Simulation summary

| compound | case | method | remark | coverage-induced change in adsorption energy from the clean surface (positive if weaker) [eV] |
|---|---|---|---|---|
| HCOO adsorbed on Ru(0001) precovered with 1.3 chd per nm² | 1.59 nm² cell, chd: 1,3-cyclohexadiene | r2SCAN+rVV10//rev-vdW-DF2 | the same calculation in rev-vdW-DF2 missed its lab check on clean surfaces; the search may have missed a lower arrangement of the layer; the clean surface's cell may differ in width | -0.11 |
| IrF6 adsorbed on Al/Ir-terminated IrAl(110) precovered with 15.6 Ir per nm² | 1.02 nm² cell | optB88-vdW//rev-vdW-DF2 | the same calculation in rev-vdW-DF2 missed its lab check on clean surfaces; the surface itself rearranges; an adsorbed state may be short-lived; it may split as it lands | 1.97 |
| AlH3(N(CH3)3) adsorbed on Al/Ni-terminated NiAl(110) precovered with 3.7 (Cp) per nm² | supercell area of 1.64 nm² | RPBE//rev-vdW-DF2 | the same calculation in rev-vdW-DF2 missed its lab check on clean surfaces; the layer rearranges into a higher form than its reference, and a lower one may exist; the clean surface's cell may differ in width | 1.18 |
| CH2 adsorbed on Ir(111) precovered with 7.8 Cl per nm² | 1.03 nm² cell | optB88-vdW//rev-vdW-DF2 | the same calculation in rev-vdW-DF2 missed its lab check on clean surfaces; the layer rearranges into a higher form than its reference, and a lower one may exist; an adsorbed state may be short-lived; the search may have missed a lower arrangement of the layer | 0.68 |
| SiH3SiH2SiH2 adsorbed on Si-terminated IrSi(011) (axes b < a < c) precovered with 4.4 PF3 per nm² | supercell area of 1.57 nm² | optB88-vdW//rev-vdW-DF2 | the same calculation in rev-vdW-DF2 missed its lab check on clean surfaces; an adsorbate has partly split; an adsorbed state may be short-lived | 1.48 |
| SiH3SiH2 adsorbed on the Si-terminated Mo3Si(110) surface precovered with 14.8 Si atoms/nm² | supercell area of 1.35 nm² | RPBE//rev-vdW-DF2 | the same calculation in rev-vdW-DF2 missed its lab check on clean surfaces; an adsorbate has partly split; the layer has a lower arrangement that the search missed | 1.21 |
| Co(PF3)4 adsorbed on the mixed cobalt/silicon-terminated (100) face of CoSi already covered with 5.1 phosphorus atoms per square nanometer | supercell area of 1.56 nm² | optB88-vdW//rev-vdW-DF2 | the same calculation in rev-vdW-DF2 missed its lab check on clean surfaces; the surface itself rearranges; an adsorbed state may be short-lived; it binds differently on the clean surface | 0.67 |
| CH3 adsorbed on Rh(211) precovered with 1.7 (EtCp) per nm² | 1.78 nm² cell | optB88-vdW//rev-vdW-DF2 | the same calculation in rev-vdW-DF2 missed its lab check on clean surfaces; the clean surface's cell may differ in width | 0.02 |
| AlH(CH3)2* on Al3Ti(110) (Al-terminated) with 6.4 I per nm² pre-adsorbed | supercell area of 1.4 nm² | r2SCAN+rVV10//rev-vdW-DF2 | the same calculation in rev-vdW-DF2 missed its lab check on clean surfaces; the surface itself rearranges; the layer rearranges into a lower form than its reference; an adsorbed state may be short-lived; the layer has a lower arrangement that the search missed; it binds differently on the clean surface | 0.65 |
| atomic H on acac-precovered Mo(321) (1.8 acac/nm²) | 1.67 nm² cell, acac: acetylacetonate | r2SCAN+rVV10//rev-vdW-DF2 | the same calculation in rev-vdW-DF2 missed its lab check on clean surfaces; the layer has a lower arrangement that the search missed; the clean surface's cell may differ in width | -0.21 |
| Ni(CH2CHCH2)2 adsorbed on Ni/Si-terminated NiSi(111) precovered with 5.2 Cl per nm² | 1.16 nm² cell | optB88-vdW//rev-vdW-DF2 | the same calculation in rev-vdW-DF2 missed its lab check on clean surfaces; the layer rearranges into a higher form than its reference, and a lower one may exist; the search may have missed a lower arrangement of the layer; it binds differently on the clean surface | 1.55 |
| Cu(acac)2 adsorbed on Al-terminated θ-CuAl2(001) precovered with 3.8 CH3 per nm² | 1.83 nm² cell, acac: acetylacetonate | rev-vdW-DF2 | this method missed its lab check on clean surfaces; the surface itself rearranges; an adsorbed state may be short-lived; it may split as it lands; the search may have missed a lower arrangement of the layer; the clean surface was searched harder than the layer | 0.13 |